Calculated properties

## ScZnGaGe (space group Pmmm, orthorhombic)
r2SCAN results
mean Bader basin volume (Sc): 11.1 Å³
mean Bader basin volume (Zn): 16.1 Å³
mean Bader basin volume (Ga): 18.5 Å³
mean Bader basin volume (Ge): 21.5 Å³

## V$_{2}$MoRh (space group Cmcm, orthorhombic)
r2SCAN results
elastic constant (C44): 108 GPa
elastic constant (C55): 103 GPa
elastic constant (C66): 105 GPa

## La$_{2}$RhIr$_{3}$Si$_{4}$ (space group P$\bar{4}$m2, tetragonal)
r2SCAN results
plasma frequency: 3.81 eV
rms Fermi velocity: 4.28 ×10⁵ m/s
resistivity times mean free path: 15.8 ×10⁻¹⁶ Ω m²
lowest plasma frequency: 2.12 eV
highest plasma frequency: 4.42 eV
resistivity times mean free path along best axis: 12.3 ×10⁻¹⁶ Ω m²

## YGa$_{2}$Al$_{2}$ (space group I4/mmm, tetragonal)
r2SCAN results
colour CIELAB (L*): 81
colour CIELAB (a*): 1
colour CIELAB (b*): 2
colour CIELAB (C*): 2

## Sr$_{3}$LaIn$_{4}$ (space group P4/mmm, tetragonal)
r2SCAN results
bulk modulus: 35 GPa

## K$_{3}$ScF$_{6}$ (space group P2$_{1}$/c, monoclinic)
r2SCAN results
hole mass (at 2° from the normal to the ab plane): 19 m_e
hole mass (along b): 26 m_e

## CuAsTeSe (space group R3m, rhombohedral)
r2SCAN + SOC results
valence spin splitting: 0.00 meV
valence spin splitting coefficient α: 0.21 eV Å
conduction spin splitting: 23 meV

## Mn2CrGa (space group P4/mmm)
r2SCAN results
field gradient Vzz (Mn): -1.59 ×10²¹ V/m²
field gradient's asymmetry (Mn): 0.00
quadrupole coupling size (Mn): 12.7 MHz
highest NQR line (Mn): 3.80 MHz
field gradient Vzz (Cr): -0.58 ×10²¹ V/m²
field gradient's asymmetry (Cr): 0.00

## Ba$_{6}$Ge$_{2}$NF (space group P2$_{1}$/c, monoclinic)
r2SCAN+rVV10 results
electron mass (at 9° from the normal to the ab plane): 0.40 m_e
electron mass (along b): 0.60 m_e
electron mass (at 9° from a): 1.7 m_e

## CuScSnSe$_{3}$ (space group Cmcm, orthorhombic)
r2SCAN shifted to the HSE06 gap results
refractive index at 589 nm (along a): 4.31
refractive index at 589 nm (along b): 4.17
refractive index at 589 nm (along c): 4.36

## KCd$_{2}$GaO$_{4}$ (space group I$\bar{4}$2m, tetragonal)
r2SCAN results
field gradient Vzz (K): 1.39 ×10²¹ V/m²
field gradient's asymmetry (K): 0.00
quadrupole coupling size (K): 2.03 MHz
highest NQR line (K): 1.02 MHz
field gradient Vzz (Cd): 15.7 ×10²¹ V/m²
field gradient's asymmetry (Cd): 0.00

## W$_{3}$GaAl$_{3}$Ge$_{2}$ (space group C2, monoclinic)
r2SCAN results
mean Bader basin volume (W): 21.3 Å³
mean Bader basin volume (Ga): 15.3 Å³
mean Bader basin volume (Al): 6.9 Å³
mean Bader basin volume (Ge): 17.4 Å³

## Cu$_{2}$TeS (space group P$\bar{4}$m2, tetragonal)
r2SCAN results
resistivity times mean free path along worst axis: 24.6 ×10⁻¹⁶ Ω m²

## Rb3Cr(O2)4 (space group I-42m)
r2SCAN results
bulk modulus: 36 GPa

## Sc$_{3}$Ir$_{2}$ (space group P$\bar{3}$m1, trigonal)
r2SCAN results
interband ε2 (0.5 eV): 45
interband ε2 (0.75 eV): 32
interband ε2 (1 eV): 20
interband ε2 (1.25 eV): 12
interband ε2 (1.5 eV): 8.7
interband ε2 (2 eV): 21

## C$_{10}$H$_{12}$Br$_{2}$O$_{4}$ (space group P2$_{1}$/c, monoclinic)
r2SCAN+rVV10 results
volume: 10.3 Å³ per atom